DFT results

AlN (P63mc), ordered alloy with S on 1 of 8 N sites, wurtzite structure, neutral Al8N7S cell of symmetry P3m1 | r²SCAN | mean lattice constant a (of the host's cell): 3.183 Å | mean lattice constant c (of the host's cell): 5.165 Å | volume change per S atom (from the pure host): 15.1 Å³
the reaction SiH2Cl2* → SiH2Cl* + Cl* on Si-terminated Mo3Si(110) | r²SCAN+rVV10//rev-vdW-DF2 (remark: not checked against measurements) | reaction energy (each species adsorbed separately): 0.23 eV
substitutional nitrogen impurity (N_O) in low-density (5.53 g cm⁻³) amorphous InGaZnO4, charge +1, as N bonded to an O, with O bonded to Ga at 1.88 Å, In at 2.27 Å, Zn at 2.46 Å, Zn at 2.49 Å, and N bonded to Zn at 1.92 Å, Zn at 1.96 Å, Ga at 2.04 Å | r²SCAN (remark: a learned potential made the glass) | O-N bond length: 1.569 Å | highest harmonic wavenumber of the defect's atoms, with the host held: 734 cm-1 | Bader charge of that O: -0.94 e | Bader charge of that N: -0.88 e
OH-terminated amorphous Al2O3 (7.2 OH nm⁻²), reaction Mo(C6H6)2 → Mo(C6H6)* + C6H6 at a full inhibitor layer of bis(dimethylamino)dimethylsilane (bound by SiMe2(NMe2)2 + H* → SiC4H12N* + C2H7N; 1.8 per nm²), slab cell with a surface area of 1.11 nm² | HSE06-D3(BJ)//r²SCAN+rVV10 (remark: not checked against measurements; from a constrained structure, not a true saddle; one patch of a glass that a learned potential made; the slab has a lower form) | activation barrier (from the adsorbed state): 1.78 eV
Cl-covered Si(100)-p(2×1) with all dimers doubly occupied (one Cl per dimer Si), Cl atom (bonded to Si of the surface; Cl-surface Si 2.07 Å) of reacted Cl2 (split into 2 × Cl (on Si)), θ = 0.85 nm⁻² | r²SCAN ΔSCF on r²SCAN+rVV10 geometries (remark: not checked against measurements; other products may be lower) | core-level Cl 2p3/2 binding-energy shift (relative to Cl bonded to Cl in gaseous Cl2): -2.98 eV | initial-state part of the Cl 2p3/2 shift (relative to Cl bonded to Cl in gaseous Cl2): -0.22 eV | final-state (screening) part of the Cl 2p3/2 shift (relative to Cl bonded to Cl in gaseous Cl2): -2.76 eV
the gas-phase dissociative electron attachment e⁻ + Sn(O)Me → SnO + CH3⁻ | B2GP-PLYP-D3(BJ)//ωB97X-D3(BJ) (remark: not checked against measurements) | thermochemical threshold energy at 0 K: 0.23 eV
alpha-quartz SiO2 (P3221), N on O's site | HSE (remark: not checked against measurements) | zero phonon line (electron capture at charge 0): 4.09 eV | relaxation energy (electron capture at charge 0): 1.43 eV | mean phonon energy (electron capture at charge 0): 101 meV | lower bound on the Huang Rhys factor (electron capture at charge 0): 14.3 | classical barrier to nonradiative capture (electron capture at charge 0): 1.23 eV | emission peak if radiative (electron capture at charge 0): 2.66 eV
the aqueous conversion of [Cu(C6H6O7)(H2O)3] (octahedral, doublet, ligand bound by 1 alcohol OH and 2 carboxyl O, protonated at carboxyl O and coordinated alcohol O) to [Cu(C6H6O7)(H2O)2] (square pyramidal, doublet, ligand bound by 1 alcohol OH and 2 carboxyl O, protonated at carboxyl O and coordinated alcohol O), balanced by liquid water; ligand, in any protonation state: citrate | PBE0-D3(BJ)/SMD//B3LYP-D4 with no outer waters (remark: not checked against measurements) | standard Gibbs energy change at 25 °C: -5.8 kJ/mol
NZr (Fm-3m, No. 225), ruthenium diffusing by the vacancy mechanism, N-substitutional, in a pair with V_N, rich limits at Δμi = 0 or zero vacancy formation energy, whichever is reached first, without other compounds | optB86b-vdW on r²SCAN geometries (remark: the same calculation in r2SCAN missed its lab check; diffusion in real samples may be far faster) | activation energy of diffusion with equilibrium vacancies (Zr-rich): 3.09 eV | activation energy of diffusion with equilibrium vacancies (N-rich): 5.91 eV
gaseous GaH3(CO), name: carbonyltrihydridogallium | ωB97X-D3(BJ) | Ga-H distance (center to ligand): 1.568 Å | Ga-C distance: 2.309 Å | smallest C-Ga-H angle: 94 degrees | largest C-Ga-H angle: 95 degrees | H-Ga-H angle: 119 degrees
amorphous Ga-Zn-O with Ga:Zn = 1:5, Zn atom (bonded to 4 O; 3.46 Å from the defect) at an O vacancy holding one H (charge -1; as H on metal; the missing O was bonded to 4 Zn; nearest metals Zn at 1.4 Å, Zn at 1.6 Å, Zn at 1.8 Å, Zn at 2.2 Å and Zn at 3.6 Å) | r²SCAN (remark: such values missed their lab check; a learned potential made the glass; metals trap two of the electrons, and in HSE06 such forms are almost never as stable as charge +1) | quadrupole coupling C_Q of ⁶⁷Zn: -15.0 MHz | field-gradient asymmetry η: 0.62
the gas-phase dissociative electron attachment e⁻ + Mg(NH2)(NEt2) → Mg(NH2) + NEt2⁻ | PBE0-D3(BJ)//ωB97X-D3(BJ) (remark: not checked against measurements) | thermochemical threshold energy at 0 K: 2.26 eV
unsupported (001) nanosheet comprising 6 cationic layers of m-ZrO2 (P21/c), after adsorption of 2 NH3 per 27 Å² on each of the two surfaces | HSE06 on r²SCAN+rVV10 geometries (remark: not checked against measurements; the lowest empty level may be a vacuum state; sensitive to the arrangement of H; the k-mesh can miss a band edge) | electron affinity (mean of both faces): 0.68 eV | calculated band gap (counting any surface states): 4.42 eV
4H-CSi, Cl_C-N_C associate, 4H, q = +2, C site (4 × Si at 1.88–1.90 Å) | r²SCAN | Bader charge of C (mean over 2 atoms 4.1 Å from the defect's centre): -2.73 e
a-In–Ga–Zn–O with cation ratio In:Ga:Zn = 1:1:4, Zn atom (bonded to 4 O at 1.96 to 2.05 Å) (the higher in coupling of 2 such), quenched structure 4, no defects | r²SCAN (remark: such values missed their lab check; a learned potential made the glass) | quadrupole coupling C_Q of ⁶⁷Zn: 24.8 MHz | field-gradient asymmetry η: 0.45
[Zn(CH2N5)(OH)(H2O)2](aq), distorted tetrahedral, singlet, ligand bound by 1 ring N; ligand, in any protonation state: 5-aminotetrazolate | ωB97M-V/SMD//B3LYP-D4 with no outer waters | intrinsic atomic orbital charge on Zn: 1.54 e | intrinsic atomic orbital charge on the 5-aminotetrazolate ligand: -0.81 e | mean intrinsic atomic orbital charge per water ligand: 0.04 e | intrinsic atomic orbital charge on the hydroxide ligand: -0.82 e | intrinsic atomic orbital charge on the most positive H: 0.441 e
unsupported (100) nanosheet comprising 6 cationic layers of m-HfO2 (P21/c), after adsorption of 4 H2O per 27 Å² on each of the two surfaces | HSE06 on r²SCAN+rVV10 geometries (remark: not checked against measurements; some molecules are loosely bound and turn easily; sensitive to the arrangement of H; the k-mesh can miss a band edge) | ionisation energy (mean of both faces): 8.50 eV | electron affinity (mean of both faces): 2.71 eV | calculated band gap (counting any surface states): 5.79 eV
an isolated pair of neutral F and Nb atoms, lowest electronic state found | scalar-relativistic r²SCAN | highest occupied orbital energy (0.5 Å apart): -4.71 eV | highest occupied orbital energy (0.6 Å apart): -3.20 eV | highest occupied orbital energy (0.7 Å apart): -3.08 eV | highest occupied orbital energy (0.8 Å apart): -3.17 eV | highest occupied orbital energy (0.9 Å apart): -2.89 eV | highest occupied orbital energy (1 Å apart): -2.51 eV
amorphous In-Zn-O with In:Zn = 2:1, O atom (bonded to 3 In; 2.88 Å from the defect) at interstitial H (charge +1; as a hydroxyl; nearest metals In at 2.4 Å, In at 2.7 Å, In at 2.8 Å, In at 2.9 Å and In at 3.3 Å) | HSE06 on r²SCAN geometries (remark: such values missed their lab check; a learned potential made the glass) | quadrupole coupling C_Q of ¹⁷O: 4.12 MHz
MoF6 + HCl → MoClF5 + HF (gas-phase protonolysis) | CCSD(T)//ωB97X-D3(BJ) (remark: the same calculation in ωB97M-V missed its lab check on activation energies; part of the path wasn't followed, so the barrier may be higher; its basis overbinds saddles with such heavy atoms, so the barrier is probably too low) | activation enthalpy at 298 K (from separated reactants, singlet path): 95.7 kJ/mol
Ge-doped polar orthorhombic Hf0.5Zr0.5O2 (Pca2₁) with Ge on 6.25% of cation sites, zero stress, single Hf15Zr15Ge2O64 SQS, single domain, axis 1 ∥ long axis, axis 3 ∥ P (fluorite reference) | r²SCAN+rVV10 (remark: not checked against measurements) | piezoelectric constant e33: -1.77 C/m² | piezoelectric constant e31: -2.46 C/m² | piezoelectric constant e32: -1.85 C/m² | piezoelectric constant e15: -0.45 C/m² | piezoelectric constant e24: 0.85 C/m²
the gas-phase reaction GeMe3(OEt) → GeMe2(OEt) + Me | a collision-limit estimate on ωB97M(2)//PBE0-D3(BJ) (remark: not checked against measurements) | log10 of an upper bound on the high-pressure rate constant in s⁻¹ (200 °C): -18.8 | log10 of an upper bound on the high-pressure rate constant in s⁻¹ (300 °C): -12.2 | log10 of an upper bound on the high-pressure rate constant in s⁻¹ (400 °C): -7.6
gaseous SnCpCl3 | PBE0-D3(BJ) | shortest Sn-C distance (centre to ligand): 2.167 Å | longest Sn-C distance (centre to ligand): 3.588 Å | shortest Sn-Cl distance (centre to ligand): 2.301 Å | longest Sn-Cl distance (centre to ligand): 2.317 Å | intrinsic atomic orbital charge on the central Sn: 1.28 e | Bader charge on the central Sn: 1.92 e
aqueous oxidation of the Ge-H bond of GeH(GeH3)2-H (a cluster model of germanium) by H2O2 with NH3, microsolvated by 3 additional waters, 1 M etchant with its components preassociated, oxidation in a single step | ωB97M-V/C-PCM//B3LYP-D4 (remark: this method missed its lab check) | Gibbs energy of the reactant complex relative to the separated reactants (25 °C): 41.4 kJ/mol | Gibbs energy of the product complex relative to the separated reactants (25 °C): -316.4 kJ/mol